Simulation summary

Calculations on ClF<sub>3</sub> adsorbate on a clean NiAl(110) substrate (coverage 1.08 per nm², reacted: split into Cl (on Al and Ni) and 3 × F (on Al), 3 Cl-F bonds opened) with r²SCAN+rVV10 yield a shortest Cl-Ni bond length between adsorbate and surface of 2.29 angstrom, a shortest Cl-Al bond length between adsorbate and surface of 2.34 angstrom and a shortest F-Al bond length between adsorbate and surface of 1.65 angstrom. With r²SCAN+rVV10, we obtain for HCl adsorbed on bare Ni(100) (coverage 1.04 per nm², intact) (remark: at best metastable, as a reacted form is lower in r2SCAN+rVV10) a shortest Cl-Ni bond length between adsorbate and surface of 2.33 angstrom and a maximum change in Cl–H bond length upon adsorption of 0.021 angstrom. Calculations on the AlCl₃/NiSi(010) adsorption system, bare substrate, Pnma axes with b < a and b < c (molecularly adsorbed at 0.89 per nm²) with rev-vdW-DF2 (remark: may include a relaxation of the slab itself; the thin slab distorts; the surface is metastable, as it has a lower form) yield a shortest Cl-Ni bond length between adsorbate and surface of 2.40 angstrom. Calculations on SiCl<sub>3</sub>I on Ni-terminated delta-Ni<sub>2</sub>Si(100) (axes b < a < c) with rev-vdW-DF2 yield a minimum adsorbate–surface Cl–Ni distance of 2.31 angstrom, a minimum adsorbate–surface I–Ni distance of 2.52 angstrom, a maximum Cl–Si bond distance in the adsorbate of 2.09 angstrom and a r(Si–I) within the adsorbate of 2.48 angstrom.